Computed values

compound & system & functional & remark & k$_{L}$ (300 K, defect conc. 1e17 cm⁻³) [W/(m K)] & lattice thermal conductivity at room temperature for a defect concentration of 1 × 10¹⁸ cm⁻³ [W/(m K)] & κ$_{L}$ at room temperature with 1 × 10¹⁹ defects/cm³ [W/(m K)] & lattice heat conductivity for 1 × 10²⁰ defects per cubic centimetre at room temperature [W/(m K)] \\
\hline
4H-SiC & Mo substitutional on Si, 4H polytype, quasi-cubic (k) Si site, neutral, 2 unpaired electrons, averaged over directions & HSE06 (partly with r2SCAN force constants) + T-matrix and Boltzmann transport & the same calculation in r2SCAN missed its lab check; leaves out scattering by the defect's spin or reorientation; from a small supercell, whose images affect the defect strongly & 466 & 433 & 333 & 177 \\